Simulation summary

- MoCu3O3F3 in R3: r2SCAN number of 3d electrons per copper atom in filled states 9.7, copper 3d band centre (filled states only, valence band top at zero) -0.98 eV, number of 4d electrons per molybdenum atom in filled states 3.5, molybdenum 4d band centre (filled states only, valence band top at zero) -5.79 eV, number of 2p electrons per oxygen atom in filled states 4.9, oxygen 2p band centre (filled states only, valence band top at zero) -5.61 eV
- thallium silver uranium sulfide (Tl2Ag2US4) in C2/m: r2SCAN number of 5f electrons per uranium atom in filled states 2.9, uranium 5f band centre (filled states only, valence band top at zero) -0.86 eV, number of 3p electrons per sulfur atom in filled states 4.6, sulfur 3p band centre (filled states only, valence band top at zero) -3.17 eV
- Ru5V2SiB2 in P4/mbm: r2SCAN number of 3d electrons per vanadium atom in filled states 3.7, occupied V 3d band centre relative to E_F -2.10 eV, number of 4d electrons per ruthenium atom in filled states 7.3, occupied Ru 4d band centre relative to E_F -3.20 eV, number of 3p electrons per silicon atom in filled states 2.7, occupied Si 3p band centre relative to E_F -4.55 eV
- La6Sb3Se2S in C2/m: r²SCAN+rVV10 number of 5d electrons per lanthanum atom in filled states 2.0, number of 4f electrons per lanthanum atom in filled states 0.2, occupied La 4f band centre relative to E_F -2.08 eV, number of 5s electrons per antimony atom in filled states 1.5, occupied Sb 5s band centre relative to E_F -9.16 eV, number of 5p electrons per antimony atom in filled states 3.7
- barium iridium tin germanide (BaIrSnGe) in P4/nmm: r2SCAN number of 5p electrons per tin atom in filled states 2.9, occupied Sn 5p band centre relative to E_F -2.31 eV, number of 4s electrons per germanium atom in filled states 1.6, occupied Ge 4s band centre relative to E_F -8.94 eV, number of 4p electrons per germanium atom in filled states 3.1, occupied Ge 4p band centre relative to E_F -3.42 eV
- mercury aluminum fluoride (HgAlF5) in Immm: r2SCAN number of 5d electrons per mercury atom in filled states 9.9, mercury 5d band centre (filled states only, valence band top at zero) -3.22 eV, number of 3p electrons per aluminum atom in filled states 0.5, aluminum 3p band centre (filled states only, valence band top at zero) -3.68 eV, number of 2p electrons per fluorine atom in filled states 5.7, fluorine 2p band centre (filled states only, valence band top at zero) -2.36 eV
- LiGa2SnBr5 in Cmc21: r²SCAN+rVV10 number of 4s electrons per gallium atom in filled states 1.9, gallium 4s band centre (filled states only, valence band top at zero) -3.14 eV, number of 4p electrons per gallium atom in filled states 0.9, number of 5s electrons per tin atom in filled states 1.9, tin 5s band centre (filled states only, valence band top at zero) -5.11 eV, number of 5p electrons per tin atom in filled states 1.5
- calcium iridium boride (Ca2Ir2B) in Immm: r2SCAN number of 5d electrons per iridium atom in filled states 8.3, occupied Ir 5d band centre relative to E_F -2.94 eV, number of 2p electrons per boron atom in filled states 2.7, occupied B 2p band centre relative to E_F -4.51 eV
- Y3K3TeS8 in R-3m: r²SCAN+rVV10 number of 3p electrons per potassium atom in filled states 6.0, potassium 3p band centre (filled states only, valence band top at zero) -13.06 eV, number of 4d electrons per yttrium atom in filled states 1.7, number of 5s electrons per tellurium atom in filled states 2.0, tellurium 5s band centre (filled states only, valence band top at zero) -10.82 eV, number of 5p electrons per tellurium atom in filled states 2.9
- Tl2CeNp2S6 in C2/m: r²SCAN+rVV10 number of 6s electrons per thallium atom in filled states 1.9, thallium 6s band centre (filled states only, valence band top at zero) -4.74 eV, number of 6p electrons per thallium atom in filled states 0.9, number of 5d electrons per cerium atom in filled states 2.0, number of 4f electrons per cerium atom in filled states 1.1, cerium 4f band centre (filled states only, valence band top at zero) -0.90 eV
- Ti3GeC2 in P6_3/mmc: r2SCAN number of 3d electrons per titanium atom in filled states 2.8, occupied Ti 3d band centre relative to E_F -2.99 eV, number of 4s electrons per germanium atom in filled states 1.5, occupied Ge 4s band centre relative to E_F -8.78 eV, number of 4p electrons per germanium atom in filled states 2.9, occupied Ge 4p band centre relative to E_F -3.24 eV
- SrPdPtGa5 in Imm2: r2SCAN number of 4p electrons per gallium atom in filled states 2.2, occupied Ga 4p band centre relative to E_F -3.58 eV
- lanthanum tin telluride (La3SnTe2) in Immm: r²SCAN+rVV10 number of 5p electrons per tin atom in filled states 3.0, occupied Sn 5p band centre relative to E_F -1.43 eV, number of 5s electrons per tellurium atom in filled states 1.6, occupied Te 5s band centre relative to E_F -12.02 eV, number of 5p electrons per tellurium atom in filled states 4.4, occupied Te 5p band centre relative to E_F -3.76 eV
- GeSb4S7 in P2_1/m: r²SCAN+rVV10 number of 3p electrons per sulfur atom in filled states 4.6, sulfur 3p band centre (filled states only, valence band top at zero) -2.80 eV
- zinc manganese plutonium oxide (Zn2MnPuO6) in C2/c: r²SCAN+U number of 3d electrons per zinc atom in filled states 9.9, zinc 3d band centre (filled states only, valence band top at zero) -5.07 eV, number of 3d electrons per manganese atom in filled states 4.9, manganese 3d band centre (filled states only, valence band top at zero) -3.90 eV, number of 6d electrons per plutonium atom in filled states 1.5, plutonium 6d band centre (filled states only, valence band top at zero) -4.20 eV
- C7H15NaO7Te in P2_1: r²SCAN+rVV10 number of 1s electrons per hydrogen atom in filled states 0.5, hydrogen 1s band centre (filled states only, valence band top at zero) -6.03 eV, number of 2p electrons per carbon atom in filled states 2.8, carbon 2p band centre (filled states only, valence band top at zero) -4.73 eV, number of 2p electrons per oxygen atom in filled states 4.9, oxygen 2p band centre (filled states only, valence band top at zero) -3.38 eV
- CsNaPbO3 in Cmcm: r2SCAN number of 2p electrons per oxygen atom in filled states 5.0, oxygen 2p band centre (filled states only, valence band top at zero) -1.38 eV
- YSc4Si4 in P212121: r2SCAN number of 4d electrons per yttrium atom in filled states 2.2, occupied Y 4d band centre relative to E_F -2.39 eV, number of 3d electrons per scandium atom in filled states 1.9, occupied Sc 3d band centre relative to E_F -1.83 eV, number of 3p electrons per silicon atom in filled states 3.2, occupied Si 3p band centre relative to E_F -2.69 eV
- InNb2S4 in Imm2: r2SCAN number of 5s electrons per indium atom in filled states 1.7, occupied In 5s band centre relative to E_F -3.40 eV, number of 5p electrons per indium atom in filled states 1.1, number of 4d electrons per niobium atom in filled states 4.1, number of 3p electrons per sulfur atom in filled states 4.4, occupied S 3p band centre relative to E_F -3.48 eV
- Sc-Ag-Zn compound Sc2AgZn in Fm-3m: r2SCAN number of 3d electrons per scandium atom in filled states 2.0, occupied Sc 3d band centre relative to E_F -1.66 eV, number of 4d electrons per silver atom in filled states 9.7, occupied Ag 4d band centre relative to E_F -5.40 eV, number of 3d electrons per zinc atom in filled states 9.9, occupied Zn 3d band centre relative to E_F -7.23 eV
- AgAlSe2O8 in P-3: r2SCAN number of 4d electrons per silver atom in filled states 10, silver 4d band centre (filled states only, valence band top at zero) -0.65 eV, number of 3p electrons per aluminum atom in filled states 0.7, aluminum 3p band centre (filled states only, valence band top at zero) -6.29 eV, number of 4p electrons per selenium atom in filled states 1.4, selenium 4p band centre (filled states only, valence band top at zero) -6.17 eV
- Ni-Cu-Zn compound NiCu2Zn6 in P-3m1: r2SCAN number of 3d electrons per nickel atom in filled states 9.1, occupied Ni 3d band centre relative to E_F -1.66 eV, number of 3d electrons per copper atom in filled states 9.8, occupied Cu 3d band centre relative to E_F -3.49 eV, number of 3d electrons per zinc atom in filled states 10, occupied Zn 3d band centre relative to E_F -7.85 eV
- Sr-La-Pt-Zn compound SrLaPt2Zn2 in P-3m1: r2SCAN number of 3d electrons per zinc atom in filled states 10, occupied Zn 3d band centre relative to E_F -7.46 eV
- Y-Pd-In compound YPd3In2 in Pnma: r2SCAN number of 5p electrons per indium atom in filled states 2.2, occupied In 5p band centre relative to E_F -3.17 eV